{"formula": "Ba₂Sn₇", "sg": "#166", "xc": "DFT-r2SCAN", "ρλ along the worst axis [×10⁻¹⁶ Ω m²]": 29.0}
{"formula": "SrAu₂GaAl", "sg": "#129", "xc": "DFT-r2SCAN", "electronic density of states N(EF) with SO coupling [per eV per atom]": 0.45}
{"formula": "LaGaGe", "sg": "P3m1", "xc": "DFT-r2SCAN", "Fermi-level DOS projected onto La 5d orbitals (per eV per La atom)": 0.18, "Fermi-level DOS projected onto La 4f orbitals (per eV per La atom)": 0.072, "Fermi-level DOS projected onto Ga 4s orbitals (per eV per Ga atom)": 0.030, "Fermi-level DOS projected onto Ga 4p orbitals (per eV per Ga atom)": 0.098, "Fermi-level DOS projected onto Ge 4s orbitals (per eV per Ge atom)": 0.023, "Fermi-level DOS projected onto Ge 4p orbitals (per eV per Ge atom)": 0.070}
{"formula": "La₃NiGa₃Ge₂", "sg": "#189", "xc": "DFT-r2SCAN", "Fermi-level DOS projected onto La 5d orbitals (per eV per La atom)": 0.64, "Fermi-level DOS projected onto La 4f orbitals (per eV per La atom)": 0.067, "Fermi-level DOS projected onto Ni 3d orbitals (per eV per Ni atom)": 0.75, "Fermi-level DOS projected onto Ga 4s orbitals (per eV per Ga atom)": 0.051, "Fermi-level DOS projected onto Ga 4p orbitals (per eV per Ga atom)": 0.26, "Fermi-level DOS projected onto Ge 4s orbitals (per eV per Ge atom)": 0.024}
{"formula": "AgInF₅", "sg": "#71", "xc": "DFT-r2SCAN", "mean Bader effective charge QB of Ag [e]": 1.34, "mean Bader effective charge QB of In [e]": 2.24, "mean Bader effective charge QB of F [e]": -0.72}
{"formula": "Na₃Sc₂PaTe₆", "sg": "#12", "xc": "r2SCAN+rVV10", "mean Bader effective charge QB of Na [e]": 0.85, "mean Bader effective charge QB of Sc [e]": 1.66, "mean Bader effective charge QB of Pa [e]": 1.85, "mean Bader effective charge QB of Te [e]": -1.29}
{"formula": "Sr₃AgZn₃", "sg": "#12", "xc": "DFT-r2SCAN", "mean Bader effective charge QB of Sr [e]": 1.26, "mean Bader effective charge QB of Ag [e]": -0.96, "mean Bader effective charge QB of Zn [e]": -0.94}
{"formula": "EuCdBi₂", "sg": "#139", "xc": "r2SCAN+rVV10", "shortest Cd–Bi distance [angstrom]": 3.06, "nearest-neighbour spacing d(Bi–Bi) [angstrom]": 3.26, "shortest Eu–Bi distance [angstrom]": 3.39}
{"formula": "Zr₂NiAu₃Al₂", "sg": "#156", "xc": "DFT-r2SCAN", "N(EF) [per eV per atom]": 0.44}
{"formula": "Ba₄SbOTe", "sg": "#63", "xc": "r2SCAN+rVV10", "electronic density of states N(EF) with SO coupling [per eV per atom]": 0.69}
{"formula": "Ni7Si3", "sg": "C2/m", "xc": "DFT-r2SCAN", "mean Bader effective charge QB of Ni [e]": -0.24, "mean Bader effective charge QB of Si [e]": 0.56}
{"formula": "C12H16N2O3", "sg": "P-1", "xc": "r2SCAN+rVV10", "energy above the hull (EAH) [meV/atom]": 212, "E_coh per atom [eV/atom]": 4.70, "theoretical density [g/cm^3]": 1.39}
{"formula": "C12H9Cl5FeN3P3", "sg": "P21/m", "xc": "r2SCAN+rVV10", "mean atoms-in-molecules (AIM) basin volume for Fe [Å³]": 10.2, "mean atoms-in-molecules (AIM) basin volume for C [Å³]": 11.4, "mean atoms-in-molecules (AIM) basin volume for P [Å³]": 4.5, "mean atoms-in-molecules (AIM) basin volume for N [Å³]": 19.2, "mean atoms-in-molecules (AIM) basin volume for H [Å³]": 6.1, "mean atoms-in-molecules (AIM) basin volume for Cl [Å³]": 32.5}
{"formula": "Gd3CuGeS7", "sg": "P63", "xc": "DFT-r2SCAN", "volume per atom [Å^3/atom]": 20.9}
{"formula": "Ti₃VO₈", "sg": "#21", "xc": "r2SCAN+U", "formation energy from the elements [eV/atom]": -2.98}
{"formula": "Ta2WTe6", "sg": "C2/m", "xc": "DFT-HSE06", "calculated energy band gap [eV]": 0.00}
{"formula": "InAlBi₂", "sg": "#122", "xc": "r2SCAN+rVV10", "shortest Al–Bi distance [angstrom]": 2.75, "shortest In–Bi distance [angstrom]": 2.90}
{"formula": "Cs3Hg2CdBr9", "sg": "P-3m1", "xc": "r2SCAN+rVV10", "shortest Cd–Br distance [angstrom]": 2.74, "shortest Hg–Br distance [angstrom]": 2.77, "shortest Cs–Br distance [angstrom]": 3.90}
{"formula": "YPdSb₂", "sg": "#129", "xc": "DFT-r2SCAN", "ρλ along the worst axis [×10⁻¹⁶ Ω m²]": 34.5}
{"formula": "C₁₄H₁₀CuN₂O₁₁Sr", "sg": "#2", "xc": "r2SCAN+rVV10", "volume per atom [Å^3/atom]": 9.5}
{"formula": "V₃BO₆", "sg": "#62", "xc": "r2SCAN+U", "electric field gradient Vzz at B [×10²¹ V/m²]": -0.57, "EFG asymmetry (B)": 0.42, "B NQCC (absolute value) [MHz]": 0.561, "highest NQR transition frequency for B [MHz]": 0.288}
{"formula": "LaCu₂ZnAl", "sg": "#119", "xc": "DFT-r2SCAN", "mean Bader effective charge QB of La [e]": 1.51, "mean Bader effective charge QB of Cu [e]": -1.12, "mean Bader effective charge QB of Zn [e]": -0.20, "mean Bader effective charge QB of Al [e]": 0.93}
{"formula": "Ba₂InGa₃", "sg": "#8", "xc": "DFT-r2SCAN", "reflectance at a wavelength of 450 nm [%]": 62, "reflectance at a wavelength of 550 nm [%]": 60, "reflectance at a wavelength of 633 nm [%]": 58, "reflectance at a wavelength of 650 nm [%]": 58}
{"formula": "lithium iron arsenide", "sg": "#129", "xc": "DFT-r2SCAN", "mean atoms-in-molecules (AIM) basin volume for Li [Å³]": 3.7, "mean atoms-in-molecules (AIM) basin volume for Fe [Å³]": 13.0, "mean atoms-in-molecules (AIM) basin volume for As [Å³]": 30.4}